triclinic Ag3AuO8Zn2 [P-1, No. 2] was studied in optB88-vdW, where its CBM effective mass equals 1.13 m_0. monoclinic BiSe2 [C2/m, No. 12] (+1.5% (001) biaxial strain, out-of-plane dimension fixed) was studied in rev-vdW-DF2 (remark: doubtful), where its CBM effective mass equals 0.19 m_0. Within r2SCAN meta-GGA, monoclinic BiK2S4Y [P2/m, No. 10] is found to have a CBM effective mass of 0.43 m_0. monoclinic C10H18 [P21/c, No. 14] was studied in r2SCAN+D3(BJ), where its CBM effective mass equals 1.57 m_0. Within MS2, tetragonal GeHfO4 [P-4m2, No. 115] is found to have a CBM effective mass of 0.26 m_0. rhombohedral ClHLi2 [R-3m, No. 166] (+3% isotropic strain within the (0001) plane) was studied in SCAN, where its CBM effective mass equals 0.49 m_0. bromoform (CHBr3) [P63, No. 173] (P = 4 GPa) was studied in vdW-DF-cx, where its CBM effective mass equals 6.24 m_0. tetragonal Ca4O10Ti3 [I4/mmm, No. 139] was studied in GGA-PBEsol, where its CBM effective mass equals 0.56 m_0.